Y₂S₃ (R3̄c) was studied in DFT (r2SCAN), where its E_form equals -2.39 eV per atom. Experimentally, Y2S3 (P21/m) has a formation enthalpy of -1180 kJ/mol (298 K). Within r²SCAN+U, FeMgGe₂O₆ (C2/c) is found to have an E_form of -2.10 eV per atom. InCd₄Hf₄B₆ (P3m1) was studied in DFT (r2SCAN), where its E_form equals -0.65 eV per atom. Rh₂NiO₆ (P4₂/mnm) was studied in DFT (r2SCAN), where its E_form equals -0.90 eV per atom. Within DFT (r2SCAN), CuPdZr₄Ge₄P₂S₂ (I4/mmm) is found to have an E_form of -0.86 eV per atom. Within r²SCAN+rVV10, LaCa₂N₂ (R3̄m) is found to have an E_form of -1.17 eV per atom. Pt2Nb11N10 (P3m1) was studied in DFT (r2SCAN), where its E_form equals -1.14 eV per atom. AgBiTe2 (R-3m) was studied in r²SCAN+rVV10, where its E_form equals -0.18 eV per atom.